Calculated properties

r2SCAN run on cinnabar-type HgSe in P3221, trigonal finished: r2SCAN electron-phonon coupling constant λ at a doping of 0.05 holes per atom = 0.202, r2SCAN ωln for hole doping of 0.05 per atom = 6.0 meV, r2SCAN superconducting transition temperature from anisotropic theory with 0.05 holes per atom = 0.0 K, r2SCAN-calculated critical temperature for superconductivity at a hole doping level of 0.05 per atom = 0.0 K
r2SCAN run on Ag2CdSnSe3S in Cm, monoclinic finished: r2SCAN electron-phonon coupling constant λ at a doping of 0.05 holes per atom = 0.293, r2SCAN ωln for hole doping of 0.05 per atom = 7.5 meV, r2SCAN superconducting transition temperature from anisotropic theory with 0.05 holes per atom = 0.0 K, r2SCAN-calculated critical temperature for superconductivity at a hole doping level of 0.05 per atom = 0.0 K
r2SCAN run on Ag2HgGeS4 in Pc finished: r2SCAN electron-phonon coupling constant λ at a doping of 0.05 holes per atom = 0.318, r2SCAN ωln for hole doping of 0.05 per atom = 7.9 meV, r2SCAN superconducting transition temperature from anisotropic theory with 0.05 holes per atom = 0.0 K, r2SCAN-calculated critical temperature for superconductivity at a hole doping level of 0.05 per atom = 0.0 K
r2SCAN run on Pb3CdSe4 in R-3m, rhombohedral finished: r2SCAN electron-phonon coupling constant λ at a doping of 0.05 holes per atom = 0.597, r2SCAN ωln for hole doping of 0.05 per atom = 9.5 meV, r2SCAN superconducting transition temperature from anisotropic theory with 0.05 holes per atom = 2.6 K, r2SCAN-calculated critical temperature for superconductivity at a hole doping level of 0.05 per atom = 2.3 K
r2SCAN run on CdAl4P4Se in R3m finished: r2SCAN electron-phonon coupling constant λ at a doping of 0.05 holes per atom = 0.267, r2SCAN ωln for hole doping of 0.05 per atom = 19.7 meV, r2SCAN superconducting transition temperature from anisotropic theory with 0.05 holes per atom = 0.0 K, r2SCAN-calculated critical temperature for superconductivity at a hole doping level of 0.05 per atom = 0.0 K
r2SCAN run on ZnPo in F-43m finished: r2SCAN electron-phonon coupling constant λ at a doping of 0.05 holes per atom = 0.208, r2SCAN ωln for hole doping of 0.05 per atom = 8.1 meV, r2SCAN superconducting transition temperature from anisotropic theory with 0.05 holes per atom = 0.0 K, r2SCAN-calculated critical temperature for superconductivity at a hole doping level of 0.05 per atom = 0.0 K
r2SCAN run on CoGeS in P21/c, monoclinic finished: r2SCAN electron-phonon coupling constant λ at a doping of 0.05 holes per atom = 0.313, r2SCAN ωln for hole doping of 0.05 per atom = 21.9 meV, r2SCAN superconducting transition temperature from anisotropic theory with 0.05 holes per atom = 0.1 K, r2SCAN-calculated critical temperature for superconductivity at a hole doping level of 0.05 per atom = 0.2 K
r2SCAN run on CuInSeS in I212121, orthorhombic finished: r2SCAN electron-phonon coupling constant λ at a doping of 0.05 holes per atom = 0.121, r2SCAN ωln for hole doping of 0.05 per atom = 10.9 meV, r2SCAN superconducting transition temperature from anisotropic theory with 0.05 holes per atom = 0.0 K, r2SCAN-calculated critical temperature for superconductivity at a hole doping level of 0.05 per atom = 0.0 K
r2SCAN run on NaAs in P212121 finished: r2SCAN electron-phonon coupling constant λ at a doping of 0.05 holes per atom = 0.377, r2SCAN ωln for hole doping of 0.05 per atom = 10.8 meV, r2SCAN superconducting transition temperature from anisotropic theory with 0.05 holes per atom = 0.3 K, r2SCAN-calculated critical temperature for superconductivity at a hole doping level of 0.05 per atom = 0.3 K
r2SCAN run on Cu2CdGeTe3Se in Cm, monoclinic finished: r2SCAN electron-phonon coupling constant λ at a doping of 0.05 holes per atom = 0.151, r2SCAN ωln for hole doping of 0.05 per atom = 8.9 meV, r2SCAN superconducting transition temperature from anisotropic theory with 0.05 holes per atom = 0.0 K, r2SCAN-calculated critical temperature for superconductivity at a hole doping level of 0.05 per atom = 0.0 K
r2SCAN run on Zn4BeS5 in I-4m2 finished: r2SCAN electron-phonon coupling constant λ at a doping of 0.05 holes per atom = 0.131, r2SCAN ωln for hole doping of 0.05 per atom = 19.5 meV, r2SCAN superconducting transition temperature from anisotropic theory with 0.05 holes per atom = 0.0 K, r2SCAN-calculated critical temperature for superconductivity at a hole doping level of 0.05 per atom = 0.0 K